6-atom bismuth cluster on the (111) surface of silicon, each top Si atom capped by one H, energetically preferred 3D or upright adsorption geometry
functional: r²SCAN+rVV10
shortest Bi-Bi distance within the cluster: 3.00 Å
shortest distance to a surface H atom: 2.79 Å
net Bader charge on the cluster: 0.11 e
net Hirshfeld spin moment on the cluster: 0.0 μB
adhesion energy against the free cluster frozen in this shape (positive if bound): 0.69 eV